Calculated properties

formula  system  theory  remark  log10 of the uptake rate ratio of Ru(0001) to SiO2 at 150 °C
bare Ru(0001) versus amorphous SiO2 with 4.1 OH per nm²  initial uptake of tricarbonyl(1,3-cyclohexadiene)ruthenium after the inhibitor acetic acid (100 Pa; a full layer wherever it stays), precursor at 10 Pa  transition-state theory on rev-vdW-DF2//r2SCAN+rVV10 (no better than guessing on published processes)  this method missed its lab check on sticking probabilities; first steps on ideal surfaces, not a film's selectivity; one patch of a glass that a learned potential made; the slab has a lower form; this approach missed its lab check on selectivity; uptake on Ru(0001) is rough  -13.5